First-principles data

Hf(MeCp)2Me(OMe) adsorbed on bare Co(0001), molecular adsorption, coverage 0.68 nm⁻²; vdW-DF2 (remark: the same calculation in r2SCAN+rVV10 missed its lab check; at best metastable, as a reacted form is lower in r2SCAN+rVV10); adsorption energy E_ads (negative = exothermic) -0.78 eV
Mo(PhEt)2 adsorbed on Mo(110) precovered with 9.1 NH per nm², 1.75 nm² cell, PhEt: ethylbenzene; r2SCAN+rVV10//rev-vdW-DF2 (remark: the same calculation in rev-vdW-DF2 missed its lab check on clean surfaces; the program warned about an electronic state); E_ads (negative if bound) -1.06 eV